1. PdAgS4 (space group P2/c): MACE-MPA-0 (machine-learned potential) (remark: doubtful: it relaxed to a cell whose proportions differ from the given one's by over 8%) shear modulus (Hill average) 12.95 GPa, Young's modulus (Hill average) 34.73 GPa, Poisson's ratio (Hill average) 0.341, longitudinal speed of sound in a polycrystal 3.449 km/s, transverse speed of sound in a polycrystal 1.694 km/s, elastic Debye temperature 205.2 K